First-principles data

At the r2SCAN level, trigonal Hf3Zr3C4N2 (P-3m1) shows a density of states within about 0.4 eV of the Fermi energy of 0.178 states/eV per atom.
According to HSE12s, Ni6Zn8Ga (R-3) has a density of states within about 0.4 eV of the Fermi energy of 0.355 states/eV per atom.
According to HSE06, Au substituting for Ga (5-fold site) in La2Cu4Ga3Sn (C222) (1 in 9) has an energy of substitution of 0.27 eV.
According to r2SCAN, monoclinic In4Ga2Sb5P (C2) has a V/N of 25.6 Å^3/atom.